hydroxylated α-cristobalite SiO₂(101) with 4.9 single silanols per nm², reaction O-HfCl3* + OH → O-HfCl2(OH)* + Cl (ligand's substitution by a radical; following O-H* + HfCl4 → O-HfCl3* + HCl; the grafted Hf is bonded to one O and one OH of the surface), 1.63 nm² surface cell; r2SCAN+rVV10 (remark: the saddle may be that of another motion); Hf-O distance at the transition state (a bond that the reaction forms): 1.96 Å; Hf-Cl distance at the transition state (a bond that the reaction breaks): 4.43 Å; lower bound on the transition state's imaginary frequency: 26 cm-1